| Compound | Method | Remark | Relative energy E_rel (reference: P43212 structure) [meV per atom] |
|---|---|---|---|
| R8 Ge | LDA | doubtful: it includes the strain energy of another functional's geometry | 7.24 |